Computed values

r2SCAN+rVV10 run on bare Ru(0001), reaction SiH3(nBu) → C4H11Si* + H* (by C-H scission; SiH3(nBu) = butylsilane), 1.01 nm² cell (remark: other bonds change too) finished: q_Bader of the reacting Ru atom at the transition state = 0.10 e, q_Bader of the reacting C atom at the transition state = -0.86 e, q_Bader of the reacting H atom at the transition state = -0.07 e